## 4H polytype of SiC containing 10^19.4 Al dopant atoms/cm³ after growth at 2200 °C in a 10^−1 bar hydrogen ambient with anion share 0.9
HSE06 defect energies in mass action results
remark: hydrogen from H2 or its compound with the anion, whichever gives it the lower chemical potential
log₁₀(p/cm⁻³): 18.21
dopant chemical potential relative to saturation: -0.805 eV

## ZnTe, doped with 10^17 cm⁻³ P, grown at 700 °C with anion share 0.5
HSE (33% exact exchange) defect energies in mass action results
log₁₀(p/cm⁻³): 16.96
dopant chemical potential relative to saturation: -0.585 eV